Calculated properties

Q: What does r2SCAN give for PdAuGa₄ in I4₁/amd?
A: The mean Bader charge (Pd) is -0.96 e, the mean Bader charge (Au) is -1.13 e and the mean Bader charge (Ga) is 0.52 e.

Q: What does r²SCAN+rVV10 give for MnSbS2Br in C2/m?
A: The mean Bader charge (Mn) is 1.30 e, the mean Bader charge (Sb) is 1.30 e, the mean Bader charge (S) is -0.97 e and the mean Bader charge (Br) is -0.66 e.

Task: estimate the r²SCAN+U result for GeV₂O₆ in P1̄.
Answer: mean Bader charge (Ge) 2.58 e, mean Bader charge (V) 2.22 e and mean Bader charge (O) -1.17 e

Q: What does r²SCAN+U give for α-CrPO4-type SrCo₂Fe(PO₄)₃?
A: The mean Bader charge (Sr) is 1.72 e, the mean Bader charge (Co) is 1.48 e, the mean Bader charge (Fe) is 2.04 e, the mean Bader charge (P) is 3.87 e and the mean Bader charge (O) is -1.53 e.

Task: estimate the r2SCAN result for B2 NpAs.
Answer: mean Bader charge (Np) 1.32 e and mean Bader charge (As) -1.32 e

Q: What does r²SCAN+U give for ZnInTiF₆ in C2/c?
A: The mean Bader charge (Zn) is 1.51 e, the mean Bader charge (In) is 0.99 e, the mean Bader charge (Ti) is 2.20 e and the mean Bader charge (F) is -0.78 e.

Task: estimate the r2SCAN result for Rh2ZrAl in P4/mmm.
Answer: mean Bader charge (Rh) -1.73 e, mean Bader charge (Zr) 1.52 e and mean Bader charge (Al) 1.94 e

Task: estimate the r2SCAN result for Zr₂VNi in P4/mmm.
Answer: mean Bader charge (Zr) 1.02 e, mean Bader charge (V) -0.55 e and mean Bader charge (Ni) -1.48 e

Task: estimate the r²SCAN+rVV10 result for fülöppite Pb₃Sb₈S₁₅.
Answer: mean Bader charge (Pb) 1.12 e, mean Bader charge (Sb) 1.25 e and mean Bader charge (S) -0.89 e

Q: What does r2SCAN give for La₂Rh₇ in R3̄m?
A: The mean Bader charge (La) is 1.51 e and the mean Bader charge (Rh) is -0.43 e.

Task: estimate the r2SCAN result for Ca₂Ag₄InGa₃ in P4̄m2.
Answer: mean Bader charge (Ca) 1.44 e, mean Bader charge (Ag) -0.67 e, mean Bader charge (In) 0.12 e and mean Bader charge (Ga) -0.11 e

Q: What does r²SCAN+rVV10 give for IrAsS4 in C2/m?
A: The mean Bader charge (Ir) is 0.66 e, the mean Bader charge (As) is 1.06 e and the mean Bader charge (S) is -0.43 e.

Q: What does r2SCAN give for UCo₂Zn₂₀ in Fd3̄m?
A: The mean Bader charge (U) is 1.21 e, the mean Bader charge (Co) is -0.43 e and the mean Bader charge (Zn) is -0.02 e.

Q: What does r2SCAN give for MnRhZn2 in Fm-3m?
A: The mean Bader charge (Mn) is 0.65 e, the mean Bader charge (Rh) is -0.91 e and the mean Bader charge (Zn) is 0.13 e.

Task: estimate the r2SCAN result for SrLa₂Au₆ in P6/mmm.
Answer: mean Bader charge (Sr) 1.44 e, mean Bader charge (La) 1.68 e and mean Bader charge (Au) -0.80 e

Task: estimate the r2SCAN result for Y₃Al₄ in Immm.
Answer: mean Bader charge (Y) 1.37 e and mean Bader charge (Al) -1.03 e

Q: What does r²SCAN+rVV10 give for Ba₂CeZnSe₅ in Cmc2₁?
A: The mean Bader charge (Ba) is 1.45 e, the mean Bader charge (Ce) is 1.84 e, the mean Bader charge (Zn) is 0.75 e and the mean Bader charge (Se) is -1.10 e.

Q: What does r²SCAN+rVV10 give for Li₃CeTe₃ in R3̄?
A: The mean Bader charge (Li) is 0.88 e, the mean Bader charge (Ce) is 1.71 e and the mean Bader charge (Te) is -1.45 e.

Q: What does r2SCAN give for LaCuGa₂Al₄ in P4/mmm?
A: The mean Bader charge (La) is 1.40 e, the mean Bader charge (Cu) is -2.50 e, the mean Bader charge (Ga) is -1.84 e and the mean Bader charge (Al) is 1.20 e.

Q: What does r2SCAN give for Hf₃Fe₂Au in P4/mmm?
A: The mean Bader charge (Hf) is 1.33 e, the mean Bader charge (Fe) is -1.27 e and the mean Bader charge (Au) is -1.46 e.

Task: estimate the r²SCAN+U+rVV10 result for (NH₄)₂VOF₄·H₂O in P2₁/c.
Answer: mean Bader charge (N) -1.18 e, mean Bader charge (H) 0.54 e, mean Bader charge (V) 2.22 e, mean Bader charge (O) -1.08 e and mean Bader charge (F) -0.77 e

Q: What does r2SCAN give for HfTi₂NiPd₃As₄ in Pm?
A: The mean Bader charge (Hf) is 1.70 e, the mean Bader charge (Ti) is 1.47 e, the mean Bader charge (Ni) is -0.15 e, the mean Bader charge (Pd) is -0.45 e and the mean Bader charge (As) is -0.79 e.

Task: estimate the r2SCAN result for FePd₆Bi in P4/mmm.
Answer: mean Bader charge (Fe) 0.87 e, mean Bader charge (Pd) -0.26 e and mean Bader charge (Bi) 0.67 e

Task: estimate the r2SCAN result for YRuAl in Pbcm.
Answer: mean Bader charge (Y) 1.58 e, mean Bader charge (Ru) -2.84 e and mean Bader charge (Al) 1.27 e

Task: estimate the r2SCAN result for Sc2Pd5Pt in Pbam.
Answer: mean Bader charge (Sc) 1.67 e, mean Bader charge (Pd) -0.50 e and mean Bader charge (Pt) -0.86 e

Task: estimate the r²SCAN+rVV10 result for CaMg₅Sb₄ in P3̄m1.
Answer: mean Bader charge (Ca) 1.44 e, mean Bader charge (Mg) 1.57 e and mean Bader charge (Sb) -2.32 e

Task: estimate the r2SCAN result for Sc₄IrPt₅ in C2/m.
Answer: mean Bader charge (Sc) 1.68 e, mean Bader charge (Ir) -1.03 e and mean Bader charge (Pt) -1.13 e

Q: What does r2SCAN give for HoTiGe in P4/nmm?
A: The mean Bader charge (Ho) is 1.41 e, the mean Bader charge (Ti) is 0.76 e and the mean Bader charge (Ge) is -2.17 e.

Task: estimate the r2SCAN result for YSi in Pnma.
Answer: mean Bader charge (Y) 1.50 e and mean Bader charge (Si) -1.50 e

Task: estimate the r²SCAN+rVV10 result for low-temperature orthorhombic ammonia borane (NH₃BH₃).
Answer: mean Bader charge (N) -1.31 e, mean Bader charge (H) -0.10 e and mean Bader charge (B) 1.93 e

Task: estimate the r²SCAN+rVV10 result for K2NaBiSb2 in Ibam.
Answer: mean Bader charge (K) 0.77 e, mean Bader charge (Na) 0.79 e, mean Bader charge (Bi) 0.16 e and mean Bader charge (Sb) -1.24 e

Q: What does r2SCAN give for ZnGaSn in F-43m?
A: The mean Bader charge (Zn) is -0.08 e, the mean Bader charge (Ga) is 0.04 e and the mean Bader charge (Sn) is 0.04 e.